Simulation summary

| formula | symmetry | functional | result |
|---|---|---|---|
| K6Cl5F | C2/m | r2SCAN+rVV10 | K 3p orbital occupancy per atom 6.0; band center ε_3p − E_VBM of occupied K states -10.85 eV; Cl 3p orbital occupancy per atom 5.8; band center ε_3p − E_VBM of occupied Cl states -0.49 eV; F 2p orbital occupancy per atom 5.8; band center ε_2p − E_VBM of occupied F states -0.95 eV |
| AgAu4Sn | C2/m | r²SCAN | Ag 4d orbital occupancy per atom 9.8; occupied Ag 4d band centre relative to EF -4.84 eV; Au 5d orbital occupancy per atom 9.7; occupied Au 5d band centre relative to EF -4.60 eV; Sn 5s orbital occupancy per atom 1.7; occupied Sn 5s band centre relative to EF -7.47 eV |
| C9H11FN2O3 | P-1 | r2SCAN+rVV10 | N 2p orbital occupancy per atom 3.4; band center ε_2p − E_VBM of occupied N states -5.84 eV; F 2p orbital occupancy per atom 5.2; band center ε_2p − E_VBM of occupied F states -5.73 eV |
| Cs2NbI4Cl2 | I4/mmm | r2SCAN+rVV10 | Cs 5p orbital occupancy per atom 6.0; band center ε_5p − E_VBM of occupied Cs states -8.03 eV; Nb 4d orbital occupancy per atom 3.7; I 5p orbital occupancy per atom 5.4; band center ε_5p − E_VBM of occupied I states -2.08 eV; Cl 3p orbital occupancy per atom 5.4 |
| Ru2GaGe | P4/mmm | r²SCAN | Ru 4d orbital occupancy per atom 7.5; occupied Ru 4d band centre relative to EF -2.29 eV; Ga 4s orbital occupancy per atom 1.0; occupied Ga 4s band centre relative to EF -7.61 eV; Ga 4p orbital occupancy per atom 2.0; occupied Ga 4p band centre relative to EF -4.26 eV |
| Ba3Ag9Ga2 | Immm | r²SCAN | Ga 4p orbital occupancy per atom 2.7; occupied Ga 4p band centre relative to EF -2.50 eV |
| K2Cr2NpS6 | C2/m | r²SCAN | K 3p orbital occupancy per atom 6.0; band center ε_3p − E_VBM of occupied K states -13.90 eV; Cr 3d orbital occupancy per atom 4.6; band center ε_3d − E_VBM of occupied Cr states -2.09 eV; Np 6d orbital occupancy per atom 2.3; Np 5f orbital occupancy per atom 4.0 |
| sodium germanate (Na2GeO3) | Cmc2_1 | r²SCAN | Ge 4s orbital occupancy per atom 0.6; band center ε_4s − E_VBM of occupied Ge states -6.56 eV; Ge 4p orbital occupancy per atom 1.0; band center ε_4p − E_VBM of occupied Ge states -3.34 eV; O 2p orbital occupancy per atom 5.1; band center ε_2p − E_VBM of occupied O states -1.63 eV |
| Co3Cr(PO4)4 | Pm | r2SCAN+U | Co 3d orbital occupancy per atom 6.8; band center ε_3d − E_VBM of occupied Co states -5.24 eV; Cr 3d orbital occupancy per atom 4.0; band center ε_3d − E_VBM of occupied Cr states -2.16 eV; P 3p orbital occupancy per atom 1.0; band center ε_3p − E_VBM of occupied P states -5.74 eV |
| K4AuOBr | Cmcm | r2SCAN+rVV10 | K 3p orbital occupancy per atom 6.0; band center ε_3p − E_VBM of occupied K states -14.07 eV; Au 5d orbital occupancy per atom 9.9; band center ε_5d − E_VBM of occupied Au states -3.40 eV; O 2p orbital occupancy per atom 5.4; band center ε_2p − E_VBM of occupied O states -0.51 eV |
| CaRu2GaC | Cmcm | r²SCAN | C 2p orbital occupancy per atom 3.1; occupied C 2p band centre relative to EF -4.20 eV |
| C17H14BrMnN2O4S | P-1 | r2SCAN+rVV10 | C 2p orbital occupancy per atom 2.6; band center ε_2p − E_VBM of occupied C states -5.56 eV; O 2p orbital occupancy per atom 4.3; band center ε_2p − E_VBM of occupied O states -6.09 eV; S 3p orbital occupancy per atom 3.9; band center ε_3p − E_VBM of occupied S states -2.86 eV |